Computed values

compound & symmetry & case & functional & remark & minimum Zn-Te bond length at the Zn core [angstrom] & largest Zn–Te bond distance at the Zn core [angstrom] \\
\hline
ZnTe & F-43m & 90° Shockley partial dislocation, Burgers vector 1/6⟨112⟩, line along ⟨110⟩, glide plane (111), core structure: glide set, unreconstructed, dipole array with cores 20 Å apart & r2SCAN meta-GGA & not checked against measurements & 2.53 & 2.82 \\